DFT results

corundum (Al2O3), substitutional C impurity at the Al site complexed with a substitutional Zr impurity at the Al site, charge +1, spin 1/2, about C3 symmetry, nucleus: O with 4 Al at 1.84 to 2.00 Å, 3.86 Å from the atom with the most spin, mean of 3 alike by PBEsol on HSE06 geometries (remark: this charge is never the stable one) → ¹⁷O A_iso -7.77 MHz, ¹⁷O anisotropic HFCC A_aniso (A∥ = A_iso + 2A_aniso) -0.88 MHz, ¹⁷O quadrupole coupling constant 2.49 MHz, Voronoi spin population of the atom 0.006 electrons